Calculated properties

PBEsol + Boltzmann transport with a constant mean free path gives triclinic iridium ditelluride (r2SCAN structure, axes a < b < c) (remark: the same calculation in r2SCAN missed its lab check; without dispersion, so weakly bound layers or chains may lie too far apart; the mean Hall coefficient's sign depends on the scattering that is assumed; so anisotropic that a polycrystal's value can lie far from the mean) a directional mean of the ordinary Hall coefficient for ω_cτ ≪ 1 at 295 K (R_H < 0 for electrons) of 3.39 ×10⁻¹⁰ m³/C.
PBEsol + Boltzmann transport with a constant mean free path gives ScAg₄ [I4/m] (r2SCAN structure) (remark: the same calculation in r2SCAN missed its lab check; a component's sign depends on the scattering that is assumed) an ordinary Hall coefficient for B ∥ a and ω_cτ ≪ 1 at 295 K (R_H < 0 for electrons) of 3.29 ×10⁻¹⁰ m³/C, an initial slope dρ_H/dB of the ordinary Hall resistivity at 295 K for B ∥ c (negative if electron-like) of 1.34 ×10⁻¹⁰ m³/C and a directional mean of the ordinary Hall coefficient for ω_cτ ≪ 1 at 295 K (R_H < 0 for electrons) of 2.64 ×10⁻¹⁰ m³/C.
r2SCAN + Boltzmann transport with a constant relaxation time gives Hf₃Ge₂ [P4/mbm] (r2SCAN structure) (remark: this method missed its lab check on Hall coefficients for a constant mean free path; a component's sign depends on the scattering that is assumed) an ordinary Hall coefficient for B ∥ a and ω_cτ ≪ 1 at 295 K (R_H < 0 for electrons) of -0.062 ×10⁻¹⁰ m³/C, an initial slope dρ_H/dB of the ordinary Hall resistivity at 295 K for B ∥ c (negative if electron-like) of 3.86 ×10⁻¹⁰ m³/C and a directional mean of the ordinary Hall coefficient for ω_cτ ≪ 1 at 295 K (R_H < 0 for electrons) of 1.25 ×10⁻¹⁰ m³/C.
HSE06 + Boltzmann transport with a constant mean free path gives YRuGa₃ [Pm3̄m] (r2SCAN structure) (remark: the same calculation in r2SCAN missed its lab check; the mean Hall coefficient's sign depends on the scattering that is assumed) an ordinary Hall coefficient R_0 in the weak-field limit at 295 K (negative for electron-like carriers) of 0.135 ×10⁻¹⁰ m³/C.
r2SCAN + Boltzmann transport with a constant relaxation time predicts that La₂Al₂I [P6₃/mmc] (r2SCAN structure) (remark: this method missed its lab check on Hall coefficients for a constant mean free path; without dispersion, so weakly bound layers or chains may lie too far apart; the mean Hall coefficient's sign depends on the scattering that is assumed; so anisotropic that a polycrystal's value can lie far from the mean) has an ordinary Hall coefficient for B ∥ a and ω_cτ ≪ 1 at 295 K (R_H < 0 for electrons) of 0.495 ×10⁻¹⁰ m³/C, an initial slope dρ_H/dB of the ordinary Hall resistivity at 295 K for B ∥ c (negative if electron-like) of -3.22 ×10⁻¹⁰ m³/C and a directional mean of the ordinary Hall coefficient for ω_cτ ≪ 1 at 295 K (R_H < 0 for electrons) of -0.745 ×10⁻¹⁰ m³/C.
PBEsol + Boltzmann transport with a constant relaxation time gives Sc2AlSi2 [P4/mbm] (r2SCAN structure) (remark: the same calculation in r2SCAN missed its lab check on Hall coefficients for a constant mean free path) an ordinary Hall coefficient for B ∥ a and ω_cτ ≪ 1 at 295 K (R_H < 0 for electrons) of 4.92 ×10⁻¹⁰ m³/C, an initial slope dρ_H/dB of the ordinary Hall resistivity at 295 K for B ∥ c (negative if electron-like) of -3.27 ×10⁻¹⁰ m³/C and a directional mean of the ordinary Hall coefficient for ω_cτ ≪ 1 at 295 K (R_H < 0 for electrons) of 2.19 ×10⁻¹⁰ m³/C.
LAK + Boltzmann transport with a constant relaxation time gives Li₂In [Cmcm] (r2SCAN structure, axes c < a < b) (remark: the same calculation in r2SCAN missed its lab check on Hall coefficients for a constant mean free path) an ordinary Hall coefficient for B ∥ a and ω_cτ ≪ 1 at 295 K (R_H < 0 for electrons) of 1.71 ×10⁻¹⁰ m³/C, an ordinary R_H (B ∥ b, B → 0, 295 K) of 0.625 ×10⁻¹⁰ m³/C, an initial slope dρ_H/dB of the ordinary Hall resistivity at 295 K for B ∥ c (negative if electron-like) of 1.65 ×10⁻¹⁰ m³/C and a directional mean of the ordinary Hall coefficient for ω_cτ ≪ 1 at 295 K (R_H < 0 for electrons) of 1.33 ×10⁻¹⁰ m³/C.
HSE06 + Boltzmann transport with a constant mean free path predicts that LuAl [Pbcm] (r2SCAN structure, axes c < a < b) (remark: the same calculation in r2SCAN missed its lab check; the mean Hall coefficient's sign depends on the scattering that is assumed) has an ordinary Hall coefficient for B ∥ a and ω_cτ ≪ 1 at 295 K (R_H < 0 for electrons) of 1.57 ×10⁻¹⁰ m³/C, an ordinary R_H (B ∥ b, B → 0, 295 K) of -0.962 ×10⁻¹⁰ m³/C, an initial slope dρ_H/dB of the ordinary Hall resistivity at 295 K for B ∥ c (negative if electron-like) of 1.78 ×10⁻¹⁰ m³/C and a directional mean of the ordinary Hall coefficient for ω_cτ ≪ 1 at 295 K (R_H < 0 for electrons) of 0.797 ×10⁻¹⁰ m³/C.
r2SCAN + Boltzmann transport with a constant mean free path predicts that Ti₆O [P3̄1c] (r2SCAN structure) (remark: this method missed its lab check; the bands' parts of the mean Hall coefficient nearly cancel, so unequal scattering could change even its sign) has an ordinary Hall coefficient for B ∥ a and ω_cτ ≪ 1 at 295 K (R_H < 0 for electrons) of 6.90 ×10⁻¹⁰ m³/C, an initial slope dρ_H/dB of the ordinary Hall resistivity at 295 K for B ∥ c (negative if electron-like) of -5.54 ×10⁻¹⁰ m³/C and a directional mean of the ordinary Hall coefficient for ω_cτ ≪ 1 at 295 K (R_H < 0 for electrons) of 2.76 ×10⁻¹⁰ m³/C.
LAK + Boltzmann transport with a constant mean free path predicts that TiPt₈ [I4/mmm] (r2SCAN structure) (remark: the same calculation in r2SCAN missed its lab check; the mean Hall coefficient's sign depends on the scattering that is assumed) has an ordinary Hall coefficient for B ∥ a and ω_cτ ≪ 1 at 295 K (R_H < 0 for electrons) of 0.098 ×10⁻¹⁰ m³/C, an initial slope dρ_H/dB of the ordinary Hall resistivity at 295 K for B ∥ c (negative if electron-like) of 0.097 ×10⁻¹⁰ m³/C and a directional mean of the ordinary Hall coefficient for ω_cτ ≪ 1 at 295 K (R_H < 0 for electrons) of 0.098 ×10⁻¹⁰ m³/C.
PBEsol + Boltzmann transport with a constant mean free path predicts that In (indium) [I4/mmm] (r2SCAN structure) (remark: the same calculation in r2SCAN missed its lab check; the mean Hall coefficient's sign depends on the scattering that is assumed) has an ordinary Hall coefficient for B ∥ a and ω_cτ ≪ 1 at 295 K (R_H < 0 for electrons) of -0.257 ×10⁻¹⁰ m³/C, an initial slope dρ_H/dB of the ordinary Hall resistivity at 295 K for B ∥ c (negative if electron-like) of 1.10 ×10⁻¹⁰ m³/C and a directional mean of the ordinary Hall coefficient for ω_cτ ≪ 1 at 295 K (R_H < 0 for electrons) of 0.195 ×10⁻¹⁰ m³/C.
r2SCAN + Boltzmann transport with a constant relaxation time predicts that Ti₈C₅ [R3̄m] (r2SCAN structure) (remark: this method missed its lab check on Hall coefficients for a constant mean free path) has an ordinary Hall coefficient for B ∥ a and ω_cτ ≪ 1 at 295 K (R_H < 0 for electrons) of 7.33 ×10⁻¹⁰ m³/C, an initial slope dρ_H/dB of the ordinary Hall resistivity at 295 K for B ∥ c (negative if electron-like) of 1.79 ×10⁻¹⁰ m³/C and a directional mean of the ordinary Hall coefficient for ω_cτ ≪ 1 at 295 K (R_H < 0 for electrons) of 5.48 ×10⁻¹⁰ m³/C.
LAK + Boltzmann transport with a constant relaxation time predicts that Pt2Mo-type VNi2 [Immm] (r2SCAN structure, axes a < b < c) (remark: the same calculation in r2SCAN missed its lab check on Hall coefficients for a constant mean free path; a component's sign depends on the scattering that is assumed; so anisotropic that a polycrystal's value can lie far from the mean) has an ordinary Hall coefficient for B ∥ a and ω_cτ ≪ 1 at 295 K (R_H < 0 for electrons) of 2.00 ×10⁻¹⁰ m³/C, an ordinary R_H (B ∥ b, B → 0, 295 K) of -0.301 ×10⁻¹⁰ m³/C, an initial slope dρ_H/dB of the ordinary Hall resistivity at 295 K for B ∥ c (negative if electron-like) of 0.854 ×10⁻¹⁰ m³/C and a directional mean of the ordinary Hall coefficient for ω_cτ ≪ 1 at 295 K (R_H < 0 for electrons) of 0.850 ×10⁻¹⁰ m³/C.
r2SCAN with spin–orbit coupling + Boltzmann transport with a constant mean free path gives BaIr₂Si₂ [P2₁/c] (r2SCAN structure, axes b < c < a) (remark: the same calculation in r2SCAN missed its lab check; so anisotropic that a polycrystal's value can lie far from the mean) a directional mean of the ordinary Hall coefficient for ω_cτ ≪ 1 at 295 K (R_H < 0 for electrons) of 4.14 ×10⁻¹⁰ m³/C.
PBEsol + Boltzmann transport with a constant relaxation time gives Nb₄N₅ [I4/m] (r2SCAN structure) (remark: the same calculation in r2SCAN missed its lab check on Hall coefficients for a constant mean free path; so anisotropic that a polycrystal's value can lie far from the mean) an ordinary Hall coefficient for B ∥ a and ω_cτ ≪ 1 at 295 K (R_H < 0 for electrons) of -1.51 ×10⁻¹⁰ m³/C, an initial slope dρ_H/dB of the ordinary Hall resistivity at 295 K for B ∥ c (negative if electron-like) of -5.65 ×10⁻¹⁰ m³/C and a directional mean of the ordinary Hall coefficient for ω_cτ ≪ 1 at 295 K (R_H < 0 for electrons) of -2.89 ×10⁻¹⁰ m³/C.
PBEsol + Boltzmann transport with a constant relaxation time gives BaRh₂Ge₂ [I4/mmm] (r2SCAN structure) (remark: the same calculation in r2SCAN missed its lab check on Hall coefficients for a constant mean free path; the mean Hall coefficient's sign depends on the scattering that is assumed) an ordinary Hall coefficient for B ∥ a and ω_cτ ≪ 1 at 295 K (R_H < 0 for electrons) of 10.4 ×10⁻¹⁰ m³/C, an initial slope dρ_H/dB of the ordinary Hall resistivity at 295 K for B ∥ c (negative if electron-like) of -12.2 ×10⁻¹⁰ m³/C and a directional mean of the ordinary Hall coefficient for ω_cτ ≪ 1 at 295 K (R_H < 0 for electrons) of 2.87 ×10⁻¹⁰ m³/C.
r2SCAN + Boltzmann transport with electron-phonon scattering predicts that hexagonal close-packed sodium (remark: this method missed its lab check on Hall coefficients for a constant mean free path) has an ordinary Hall coefficient for B ∥ a and ω_cτ ≪ 1 at 295 K (R_H < 0 for electrons) of -2.35 ×10⁻¹⁰ m³/C, an initial slope dρ_H/dB of the ordinary Hall resistivity at 295 K for B ∥ c (negative if electron-like) of -2.35 ×10⁻¹⁰ m³/C, a directional mean of the ordinary Hall coefficient for ω_cτ ≪ 1 at 295 K (R_H < 0 for electrons) of -2.35 ×10⁻¹⁰ m³/C and a lattice-scattering-limited Hall mobility at 295 K based on averages over directions of 85 cm² V⁻¹ s⁻¹.
r2SCAN with spin–orbit coupling + Boltzmann transport with a constant relaxation time predicts that Re₂P [Pnma] (r2SCAN structure, axes b < a < c) (remark: the same calculation in r2SCAN missed its lab check on Hall coefficients for a constant mean free path) has an ordinary Hall coefficient for B ∥ a and ω_cτ ≪ 1 at 295 K (R_H < 0 for electrons) of -2.56 ×10⁻¹⁰ m³/C, an ordinary R_H (B ∥ b, B → 0, 295 K) of -2.07 ×10⁻¹⁰ m³/C, an initial slope dρ_H/dB of the ordinary Hall resistivity at 295 K for B ∥ c (negative if electron-like) of 1.92 ×10⁻¹⁰ m³/C and a directional mean of the ordinary Hall coefficient for ω_cτ ≪ 1 at 295 K (R_H < 0 for electrons) of -0.902 ×10⁻¹⁰ m³/C.
HSE06 + Boltzmann transport with a constant mean free path gives VRh3 [Pm-3m] (r2SCAN structure) (remark: the same calculation in r2SCAN missed its lab check) an ordinary Hall coefficient R_0 in the weak-field limit at 295 K (negative for electron-like carriers) of 0.693 ×10⁻¹⁰ m³/C.
PBEsol + Boltzmann transport with a constant mean free path gives LaAlSi2 [P-3m1] (r2SCAN structure) (remark: the same calculation in r2SCAN missed its lab check; so anisotropic that a polycrystal's value can lie far from the mean) an ordinary Hall coefficient for B ∥ a and ω_cτ ≪ 1 at 295 K (R_H < 0 for electrons) of -11.7 ×10⁻¹⁰ m³/C, an initial slope dρ_H/dB of the ordinary Hall resistivity at 295 K for B ∥ c (negative if electron-like) of -11.1 ×10⁻¹⁰ m³/C and a directional mean of the ordinary Hall coefficient for ω_cτ ≪ 1 at 295 K (R_H < 0 for electrons) of -11.5 ×10⁻¹⁰ m³/C.
PBEsol + Boltzmann transport with a constant relaxation time gives LiMo6S8 [R-3] (r2SCAN structure) (remark: the same calculation in r2SCAN missed its lab check on Hall coefficients for a constant mean free path) an ordinary Hall coefficient for B ∥ a and ω_cτ ≪ 1 at 295 K (R_H < 0 for electrons) of 1.47 ×10⁻¹⁰ m³/C, an initial slope dρ_H/dB of the ordinary Hall resistivity at 295 K for B ∥ c (negative if electron-like) of -0.326 ×10⁻¹⁰ m³/C and a directional mean of the ordinary Hall coefficient for ω_cτ ≪ 1 at 295 K (R_H < 0 for electrons) of 0.873 ×10⁻¹⁰ m³/C.
LAK + Boltzmann transport with a constant mean free path predicts that NbGa3 [I4/mmm] (r2SCAN structure) (remark: the same calculation in r2SCAN missed its lab check) has an ordinary Hall coefficient for B ∥ a and ω_cτ ≪ 1 at 295 K (R_H < 0 for electrons) of -12.7 ×10⁻¹⁰ m³/C, an initial slope dρ_H/dB of the ordinary Hall resistivity at 295 K for B ∥ c (negative if electron-like) of 47.5 ×10⁻¹⁰ m³/C and a directional mean of the ordinary Hall coefficient for ω_cτ ≪ 1 at 295 K (R_H < 0 for electrons) of 7.38 ×10⁻¹⁰ m³/C.
r2SCAN + Boltzmann transport with a constant relaxation time predicts that Ni₂Ga [P6₃/mmc] (r2SCAN structure) (remark: this method missed its lab check on Hall coefficients for a constant mean free path; the lattice has imaginary phonons at 295 K in one or more functionals; a component's sign depends on the scattering that is assumed; so anisotropic that a polycrystal's value can lie far from the mean) has an ordinary Hall coefficient for B ∥ a and ω_cτ ≪ 1 at 295 K (R_H < 0 for electrons) of -0.450 ×10⁻¹⁰ m³/C, an initial slope dρ_H/dB of the ordinary Hall resistivity at 295 K for B ∥ c (negative if electron-like) of 1.81 ×10⁻¹⁰ m³/C and a directional mean of the ordinary Hall coefficient for ω_cτ ≪ 1 at 295 K (R_H < 0 for electrons) of 0.302 ×10⁻¹⁰ m³/C.
PBEsol + Boltzmann transport with a constant mean free path predicts that LiAg₂Ge [Fm3̄m] (r2SCAN structure) (remark: the same calculation in r2SCAN missed its lab check) has an ordinary Hall coefficient R_0 in the weak-field limit at 295 K (negative for electron-like carriers) of 2.11 ×10⁻¹⁰ m³/C.